First-principles data

compound; symmetry; case; method; average DOS within approximately ±0.2 eV of the Fermi level [states/eV per atom]
Ni2GaBi; Pmn2_1; +1.5% [001] uniaxial strain; LAK; 0.584
Ti2NiCu; P2_1/m; ε = +1.5% along [001], all other strain components zero; GGA-PBE; 0.673